Computed values

Task: estimate the r²SCAN + one-dimensional multiphonon theory with HSE06 coupling result for a defect pair of a Sn atom occupying an In lattice site and an In monovacancy (Sn_In–V_In) in bixbyite In2O3 (Ia-3) (6-fold O-coordinated In site (mean distance 2.18 Å) and 6-fold O-coordinated In site (mean distance 2.19 Å), total magnetic moment 1 μB for q = +1 and 0 μB for q = 0) (remark: one charge is never the lowest (negative U); a lower electronic state was found; the host also self-traps holes; from an extrapolated curve; such values missed their lab check badly, and real capture can be far faster).
Answer: direct multiphonon capture cross-section at 300 K (hole capture at charge 0) 7.2e-15 cm²

Q: What does r²SCAN + one-dimensional multiphonon theory with HSE06 coupling give for a vacancy of Al in rhombohedral LaAlO3 (R-3c) (net spin 1 μB at charge 0 and 0 μB at charge -1) (remark: the same atoms are lower as another defect; one charge is never the lowest (negative U); the spin is unsure; from an extrapolated curve; such values missed their lab check badly, and real capture can be far faster)?
A: The direct multiphonon capture cross-section at 300 K (hole capture at charge -1) is 5.3e-15 cm².

Task: estimate the DD-r²SCAN + one-dimensional multiphonon theory with HSE06 coupling result for N on O's site next to Sn on Ga's site in InGaZnO4 (P2/m) (with its cations ordered, on the O site with 2 Ga + 2 Zn neighbours at a mean 2.03 Å, net spin 1 μB at charge +3 and 0 μB at charge +2) (remark: one charge is never the lowest (negative U); the pair isn't bound at some charges; other routes probably dominate; such values missed their lab check badly, and real capture can be far faster).
Answer: direct multiphonon capture cross-section at 300 K (electron capture at charge +3) 5.8e-18 cm²

Task: estimate the r²SCAN + one-dimensional multiphonon theory with HSE06 coupling result for a defect pair of a Si atom occupying an As lattice site and an As monovacancy (Si_As–V_As) in GaAs (net magnetization 1 μB (q = +1), 0 μB (q = 0)) (remark: one charge is never the lowest (negative U); one vibration describes it poorly; one charge would lose its carrier to a band; such values missed their lab check badly, and real capture can be far faster).
Answer: direct multiphonon capture cross-section at 300 K (hole capture at charge 0) 4.1e-19 cm²

Q: What does HISS + one-dimensional multiphonon theory with HSE06 coupling give for a defect pair of antisite Si on the C sublattice and H in an interstitial position (Si_C–H_i) in 4H-SiC (C_h site, net magnetic moment 1 μB at q = 0 and 0 μB at q = -1, not the lowest-energy form but a metastable one at q = -1) (remark: one charge is never the lowest (negative U); such values missed their lab check badly, and real capture can be far faster)?
A: The direct multiphonon capture cross-section at 300 K (electron capture at charge 0) is 3.2e-16 cm².

Q: What does HISS + one-dimensional multiphonon theory with HSE06 coupling give for an As monovacancy (V_As) in AlAs (net magnetization 1 μB (q = 0), 0 μB (q = -1)) (remark: one charge is never the lowest (negative U); other routes probably dominate; such values missed their lab check badly, and real capture can be far faster)?
A: The direct multiphonon capture cross-section at 300 K (electron capture at charge 0) is 8e-20 cm².

Task: estimate the DD-r²SCAN + one-dimensional multiphonon theory with HSE06 coupling result for a defect pair of a Ti atom occupying a Hf lattice site and N in an interstitial position (Ti_Hf–N_i) in monoclinic HfO2 (P21/c) (net spin moment: 0 μB for charge +3, 1 μB for charge +2, metastable defect configuration for charge +3) (remark: the host also self-traps holes; the repulsion is overstated; such values missed their lab check badly, and real capture can be far faster).
Answer: direct multiphonon capture cross-section at 300 K (hole capture at charge +2) 7.3e-21 cm²

Task: estimate the DD-r²SCAN + one-dimensional multiphonon theory with HSE06 coupling result for a Rh atom occupying a Hf lattice site (Rh_Hf) in ordered Hf0.5Zr0.5O2 (Pc) (net spin moment: 1 μB for charge -2, 0 μB for charge -3, metastable defect configuration for charge -3) (remark: a lower electronic state was found; one vibration describes it poorly; such values missed their lab check badly, and real capture can be far faster).
Answer: direct multiphonon capture cross-section at 300 K (electron capture at charge -2) 9e-18 cm²

Q: What does DD-r²SCAN + one-dimensional multiphonon theory with HSE06 coupling give for a Rh atom occupying a Mg lattice site (Rh_Mg) in MgO (net magnetization 0 μB (q = +1), 1 μB (q = 0)) (remark: from an extrapolated curve; other routes probably dominate; depends on where the coupling is taken; such values missed their lab check badly, and real capture can be far faster)?
A: The direct multiphonon capture cross-section at 300 K (electron capture at charge +1) is 7.5e-20 cm².

Q: What does HISS + one-dimensional multiphonon theory with HSE06 coupling give for B on Si's site next to C on Si's site in β-Si3N4 (P63/m) (net spin 2 μB at charge +1 and 1 μB at charge 0, in a metastable form at charge +1) (remark: such values missed their lab check badly, and real capture can be far faster)?
A: The direct multiphonon capture cross-section at 300 K (hole capture at charge 0) is 1.2e-14 cm².

Task: estimate the r²SCAN + one-dimensional multiphonon theory with HSE06 coupling result for Pd on Al's site in wurtzite AlN (P63mc) (net spin 2 μB at charge +1 and 3 μB at charge 0) (remark: such values missed their lab check badly, and real capture can be far faster).
Answer: direct multiphonon capture cross-section at 300 K (hole capture at charge 0) 1.6e-14 cm²

Q: What does HSE06 + one-dimensional multiphonon theory give for a Ni atom occupying an In lattice site (Ni_In) in InP (net magnetization 3 μB (q = 0), 2 μB (q = -1)) (remark: a real capture probably passes through an excited state; from an extrapolated curve; other routes probably dominate; such values missed their lab check badly, and real capture can be far faster)?
A: The direct multiphonon capture cross-section at 300 K (hole capture at charge -1) is 9.3e-15 cm², the direct multiphonon capture cross-section at 150 K (hole capture at charge -1) is 2.2e-14 cm², the direct multiphonon capture cross-section at 450 K (hole capture at charge -1) is 5.4e-15 cm², the direct multiphonon capture coefficient at 300 K (hole capture at charge -1) is 1.3e-07 cm³/s and the activation energy of the capture cross-section near 300 K (hole capture at charge -1) is -0.03 eV.

Q: What does HSE06 + one-dimensional multiphonon theory give for a Sb atom occupying a Si lattice site (Sb_Si) in Si2N2O (Cmc21) (net magnetization 0 μB (q = +1), 1 μB (q = 0)) (remark: such values missed their lab check badly, and real capture can be far faster)?
A: The direct multiphonon capture cross-section at 300 K (hole capture at charge 0) is 2.6e-19 cm², the direct multiphonon capture cross-section at 150 K (hole capture at charge 0) is 1.1e-19 cm², the direct multiphonon capture cross-section at 450 K (hole capture at charge 0) is 7e-19 cm², the direct multiphonon capture coefficient at 300 K (hole capture at charge 0) is 2e-12 cm³/s and the activation energy of the capture cross-section near 300 K (hole capture at charge 0) is 0.05 eV.

Q: What does r²SCAN + one-dimensional multiphonon theory with HSE06 coupling give for a F atom occupying an O lattice site (F_O) in theta-Al2O3 (O sublattice position coordinated by 3 Al atoms, mean separation 1.79 Å, total spin magnetization 1 μB (charge state 0), 0 μB (charge state -1), metastable state of the -1 defect) (remark: one charge is never the lowest (negative U); such values missed their lab check badly, and real capture can be far faster)?
A: The direct multiphonon capture cross-section at 300 K (electron capture at charge 0) is 4.1e-17 cm².

Q: What does r²SCAN + one-dimensional multiphonon theory with HSE06 coupling give for a Cr atom occupying a B lattice site (Cr_B) in cubic BAs (F-43m) (net magnetization 2 μB (q = +1), 3 μB (q = 0)) (remark: may be a broken-symmetry spin state; the carrier changes its orbital on the way; from an extrapolated curve; such values missed their lab check badly, and real capture can be far faster)?
A: The direct multiphonon capture cross-section at 300 K (hole capture at charge 0) is 1.5e-14 cm².

Q: What does DD-r²SCAN + one-dimensional multiphonon theory with HSE06 coupling give for a Ni atom occupying a Ge lattice site (Ni_Ge) in argutite (GeO2) (net magnetization 0 μB (q = 0), 1 μB (q = -1)) (remark: other routes probably dominate; such values missed their lab check badly, and real capture can be far faster)?
A: The direct multiphonon capture cross-section at 300 K (hole capture at charge -1) is 6.1e-21 cm².

Q: What does r²SCAN + one-dimensional multiphonon theory with HSE06 coupling give for a Cu atom occupying a Ti lattice site (Cu_Ti) in anatase TiO2 (I41/amd) (net magnetization 5 μB (q = +2), 4 μB (q = +1)) (remark: the same atoms are lower as another defect; from an extrapolated curve; other routes probably dominate; such values missed their lab check badly, and real capture can be far faster)?
A: The direct multiphonon capture cross-section at 300 K (electron capture at charge +2) is 3.3e-23 cm².

Q: What does r²SCAN + one-dimensional multiphonon theory with HSE06 coupling give for a Ni atom occupying a Zn lattice site (Ni_Zn) in ZnO (net magnetization 3 μB (q = +1), 2 μB (q = 0)) (remark: the carrier changes its orbital on the way; from an extrapolated curve; other routes probably dominate; such values missed their lab check badly, and real capture can be far faster)?
A: The direct multiphonon capture cross-section at 300 K (electron capture at charge +1) is 3.1e-17 cm².

Task: estimate the r²SCAN + one-dimensional multiphonon theory with HSE06 coupling result for an Ir atom occupying a Zr lattice site (Ir_Zr) in monoclinic ZrO2 (net magnetization 2 μB (q = +1), 1 μB (q = 0)) (remark: the spin is unsure; the host also self-traps holes; depends on where the coupling is taken; such values missed their lab check badly, and real capture can be far faster).
Answer: direct multiphonon capture cross-section at 300 K (hole capture at charge 0) 1.1e-16 cm²

Task: estimate the HISS + one-dimensional multiphonon theory with HSE06 coupling result for a defect pair of a Ca atom occupying a Ga lattice site and an O monovacancy (Ca_Ga–V_O) in monoclinic Ga2O3 (CN(O site) = 3 Ga at 1.91 Å on average, CN(Ga site) = 6 O at 2.00 Å on average, total moment 1 μ_B in the 0 charge state and 0 μ_B in the -1 charge state, using the metastable structure of the -1 charge state) (remark: one charge is never the lowest (negative U); near or past the s-wave limit, so it only shows fast capture; such values missed their lab check badly, and real capture can be far faster).
Answer: direct multiphonon capture cross-section at 300 K (electron capture at charge 0) 3.2e-13 cm²

Task: estimate the r²SCAN + one-dimensional multiphonon theory with HSE06 coupling result for a defect pair of As at a substitutional site and Cl in an interstitial position (As_Si–Cl_i) in Si (net magnetization 0 μB (q = +2), 1 μB (q = +1)) (remark: one charge is never the lowest (negative U); the pair isn't bound at some charges; from an extrapolated curve; such values missed their lab check badly, and real capture can be far faster).
Answer: direct multiphonon capture cross-section at 300 K (hole capture at charge +1) 1.4e-17 cm²

Q: What does HSE06 + one-dimensional multiphonon theory give for a Co atom occupying a Sn lattice site (Co_Sn) in cassiterite (SnO2) (net spin moment: 1 μB for charge 0, 2 μB for charge -1, metastable defect configuration for charge -1) (remark: a lower electronic state was found; other routes probably dominate; such values missed their lab check badly, and real capture can be far faster)?
A: The direct multiphonon capture cross-section at 300 K (hole capture at charge -1) is 8.4e-19 cm², the direct multiphonon capture cross-section at 150 K (hole capture at charge -1) is 1e-18 cm², the direct multiphonon capture cross-section at 450 K (hole capture at charge -1) is 9.9e-19 cm², the direct multiphonon capture coefficient at 300 K (hole capture at charge -1) is 8.3e-12 cm³/s and the activation energy of the capture cross-section near 300 K (hole capture at charge -1) is 0.00 eV.